First-principles data

PBE0-D3(BJ)/SMD//B3LYP-D4 run on rupture of the silicon–carbon bond of the low-k organosilicate model compound SiF3-CH3 by the F⁻ anion in an aqueous medium, 2 further explicit waters, etchant at 1 mol/L, associative path (remark: this method missed its lab check; no saddle was found, so a constrained structure stands in for it; in ωB97M-V/SMD it lies below a neighboring minimum, so is no barrier from that side) finished: Gibbs energy of the first transition state relative to the separated reactants (Si-F forms, 25 °C) = 32.7 kJ/mol